{"formula": "bare NiAl(110)", "case": "ordered monolayer of the thiol C6H5F9S (R-SH → RS* + ½ H2, R = 1H,1H,2H,2H-perfluorohexyl), 2.47 molecules per nm², 2 per cell", "xc": "rev-vdW-DF2", "remark": "this kind of calculation missed its lab check", "monolayer thickness (from the uncoated surface's top atom to the molecules', not counting H) [Å]": 7.2}
{"formula": "bare monoclinic HfO₂(001) substrate", "case": "ordered monolayer of the thiol C11H25NS (R-SH → RS* + H*, R = 11-aminoundecyl, H* on a surface anion), 2.53 molecules/nm², 2 per cell", "xc": "rev-vdW-DF2", "remark": "this kind of calculation missed its lab check", "monolayer thickness (from the uncoated surface's top atom to the molecules', not counting H) [Å]": 8.9}
{"formula": "bare Al(111)", "case": "ordered monolayer of the thiol C4H10S (R-SH → RS* + ½ H2, R = butyl), 4.84 molecules per nm², 1 per cell", "xc": "rev-vdW-DF2", "remark": "this kind of calculation missed its lab check", "monolayer thickness (from the uncoated surface's top atom to the molecules', not counting H) [Å]": 6.4}
{"formula": "unfunctionalized Cu₂O(111)", "case": "ordered monolayer of the carboxylic acid C12H25NO2 (R-COOH → RCOO* + H*, R = 11-aminoundecyl, H* on a surface anion), 4.84 molecules/nm², 3 per cell", "xc": "rev-vdW-DF2", "remark": "this kind of calculation missed its lab check; a non-stoichiometric surface may be more stable; not every molecule is bonded to the surface; protons moved, so the layer isn't quite the equation's product; includes a rearrangement of the surface", "monolayer thickness (from the uncoated surface's top atom to the molecules', not counting H) [Å]": 15.2}